Calculated properties

Calculations on the mean line of the regular Si atoms inside the amorphous SiO2 on the channel's lower face in a stack of HfO2/SiO2 on Si(110) with r2SCAN ΔSCF on HSE06 geometries (remark: one small model of the interface; the frozen core made Si's shifts 12% too large in test molecules; includes this model's interface dipole) yield a Si 2p binding energy shift relative to the average inside the Si layer of 3.40 eV. With HSE06 ΔSCF, we obtain for a Si atom (bonded to 3 O at 1.61 to 1.64 Å and 1 Si at 2.31 Å; 1.5 Å from the defect's centre; 2.1 Å into the amorphous SiO2 from the interface) at an O vacancy (charge 0; 2.5 Å into the amorphous SiO2 from the interface) in a stack of SiO2 on Si(110) (remark: atoms' shifts narrowly missed their lab check; one small model of the interface; the frozen core made Si's shifts 12% too large in test molecules) a ΔBE (Si 2p, same atom, with defect minus without) of -0.79 eV. With PBEsol ΔSCF on r2SCAN geometries, we obtain for a Mg_Si-V_N pair in β-silicon nitride (charge +1, on the N site with 3 Si at 1.73 Å, atom: Si with 3 N at 1.66 Å, 2.5 Å from the defect) (remark: such values missed their lab check; the frozen core may make Si's shifts 10 to 20% too large) a binding-energy shift of the Si 2p photoemission peak from its position in the defect-free material of 1.30 eV. Calculations on a H_i-H_i pair in Si (silicon) (charge 0, atom: Si with 4 Si at 2.35 to 2.39 Å, 2.2 Å from the defect) with r2SCAN ΔSCF (remark: such values missed their lab check; one k-point can split like atoms by about 0.3 eV; the frozen core may make Si's shifts 10 to 20% too large) yield a binding-energy shift of the Si 2p photoemission peak from its position in the defect-free material of 0.05 eV, an initial-state Si 2p binding-energy shift with respect to the pristine crystal of 0.07 eV and a final-state term of the Si 2p CLS (referenced to the defect-free bulk) of -0.02 eV.